First-principles data

At the DD-RSH-CAM level, Mg(i) in rhombohedral molybdenum disulphide shows a closest magnesium–sulfur distance, charge state +1 of 2.46 Å and a closest magnesium–sulfur distance, charge state 0 of 2.45 Å.